tetragonal CuYS₂ (space group No. 122), at the lattice parameters of CuInS₂ by DFT (PBE) → mean NN distance 2.362 Å, mean bond length between the Y site and its 4 nearest neighbours 2.564 Å
orthorhombic BaRuO₃ (space group No. 65), at the lattice parameters of SrRuO₃ by DFT (PBEsol) → mean NN distance 2.108 Å, mean bond length between the Ba site and its 5 nearest neighbours 2.751 Å